{"compound": "O-vacancy defect near the Hf0.5Zr0.5O2(100) (orthorhombic)/Al2O3 (amorphous) interface", "system": "2.9 Å into the amorphous Al2O3 from interface 2, at a site bonded to 3 Al", "method": "TASK", "remark": "one site in one model; a metastable level in HSE06; the same calculation in HSE06 missed its lab check", "thermodynamic transition level (+1/0) with respect to the valence band maximum of orthorhombic Hf0.5Zr0.5O2 [eV]": 3.81}
{"compound": "near-interface V_O–N defect in the o-Hf0.5Zr0.5O2(100)/a-SiO2 stack", "system": "0.3 Å into the orthorhombic Hf0.5Zr0.5O2 from interface 1", "method": "HISS", "remark": "one site in one model; the passivant doesn't stay bonded at the defect; includes a wider rearrangement of the stack; its depth differs with its charge; the same calculation in HSE06 missed its lab check", "thermodynamic transition level (+5/+3) with respect to the valence band maximum of orthorhombic Hf0.5Zr0.5O2 [eV]": 2.30}